compound; symmetry; method; volume [A^3/atom]
CTe2; P42/mnm; rVV10; 35.0
CoLaSi; P4/nmm; r2SCAN meta-GGA; 20.1